Calculated properties

We ran r²SCAN on r²SCAN+rVV10 geometries on a free-standing (011) film of 8 cation layers cut from polar orthorhombic (Pca21) HfO2 (polar axis c, bare) (remark: not checked against measurements; it may have no barrier to the lower form; only metastable) and found that its ΔE_vac (P+ surface minus P− surface) is -2.06 eV.